We ran PBEsol on orthorhombic BaCd2Al intermetallic [Cmcm] and found that its cell volume per atom is 26 Å3/atom.
When Mo5Ni2 [C2/m] (at 6 GPa) is calculated with HISS, the calculated band gap Eg is 0.0 eV.
When tetragonal lanthanum nickel arsenide LaNiAs2 [P4/nmm] (+2% biaxial strain in the (001) plane) is calculated with r2SCAN+SOC, the calculated band gap Eg is 0.0 eV.
We ran PBEsol on tetragonal Cr7Pb intermetallic [I4/mmm] (on the lattice of Cr7Ga) (remark: doubtful) and found that its C13 is 226.1 GPa, its C33 is 326.8 GPa, its C44 is 127.4 GPa, its largest single-site spin moment (m_max) is 0.635 Bohr magnetons, its νH is 0.327 and its longitudinal wave velocity of the polycrystalline aggregate is 6.473 km s⁻¹.